Formula & Symmetry & Theory & Result \\
\hline
BaMnSnF6 & P3 & r2SCAN+U & mean phonon frequency (Ba) 99 cm-1; mean phonon frequency (Mn) 193 cm-1; mean phonon frequency (Sn) 113 cm-1; mean phonon frequency (F) 231 cm-1 \\
NiTiO3 & R3c & r2SCAN+U & mean phonon frequency (Ni) 221 cm-1; mean phonon frequency (Ti) 317 cm-1; mean phonon frequency (O) 447 cm-1 \\
Ga8BiAs7 & F-43m & DFT (r2SCAN) & mean phonon frequency (Ga) 171 cm-1; mean phonon frequency (Bi) 103 cm-1; mean phonon frequency (As) 181 cm-1 \\
CaV4O10 & Pmm2 & r2SCAN+U & mean phonon frequency (Ca) 208 cm-1; mean phonon frequency (V) 365 cm-1; mean phonon frequency (O) 443 cm-1 \\